{"formula": "monoclinic hafnia", "sg": "P21/c, monoclinic", "case": "selenium substitutional on oxygen (Se_O), on the O site with 3 Hf neighbours at a mean 2.08 Å, net spin 0 μB at charge +4 and 1 μB at charge +3, in a metastable form at charge +4", "xc": "DFT-r2SCAN", "remark": "it has rearranged away from the named sites; one charge is never the lowest (negative U); such values missed their lab check", "relaxation energy (charge +4, from the geometry of charge +3) [eV]": 1.51, "Huang Rhys factor (charge +4, from the geometry of charge +3)": 32, "effective phonon energy (charge +4, along the +4/+3 configuration coordinate) [meV]": 42, "relaxation energy (charge +3, from the geometry of charge +4) [eV]": 1.81, "Huang Rhys factor (charge +3, from the geometry of charge +4)": 70, "effective phonon energy (charge +3, along the +4/+3 configuration coordinate) [meV]": 23}